Calculated properties

Q: What does CCSD(T)//PBE0-D3(BJ) give for the gas-phase reaction AlCl2(NiPr2) → AlHCl2 + iPrN=CMe2 (remark: not checked against measurements)?
A: The ΔH(298 K) of reaction is 155.3 kJ/mol.

Task: estimate the r2SCAN+rVV10 result for the reaction HfCl4 → HfCl3* + Cl* at a full inhibitor layer of N,N-dimethylaniline (bound by PhNMe2 → C8H10N* + ½ H2; 2.0 per nm²) on bare (110) face of tungsten (slab cell with a surface area of 1.48 nm²) (remark: not checked against measurements).
Answer: transition-state energy relative to the separated reactants -0.94 eV, barrier height measured from the adsorbed state 0.22 eV, inhibitor-induced shift in transition-state energy (inhibited minus uninhibited surface, each at its best site) 2.08 eV and energy of the adsorbed products relative to the separated reactants -1.00 eV

Q: What does HSE06 hybrid DFT give for a vacancy of C next to a vacancy of Si in 4H-SiC [P63mc] (on the hexagonal site of Si and the quasi-cubic site of C, net spin 2 μB at charge 0 and 1 μB at charge -1, in a metastable form at charge -1) (remark: the spin is unsure; such barriers missed their lab check, and real ones can be far lower)?
A: The activation barrier for capture of an electron at charge 0, Marcus model is 0.47 eV and the Marcus activation energy for hole capture by the defect in charge state -1 is 2.04 eV.

Q: What does DFT-LDA give for wurtzite-type Zn0.67Mg0.33O substituted with lithium on 4.17% of the cation sites and compensating oxygen vacancies on 2.08% of the oxygen sites (0 GPa, Zn30Mg16Li2O47 quasirandom supercell, single configuration) (remark: not checked against measurements)?
A: The static dielectric constant perpendicular to c at fixed strain is 7.37 and the static dielectric constant along c at fixed strain is 8.54.